{"compound": "freestanding (100) film of cubic-phase CeO₂ (fluorite, space group Fm-3m) with a thickness of 6 cation layers", "system": "each surface carrying 2 added H₂O per 29 Å²", "method": "r2SCAN+rVV10", "remark": "not checked against measurements", "energy relative to the bulk cubic (fluorite, Fm-3m) phase and free H2O at 0 K [meV per cation]": 0.7}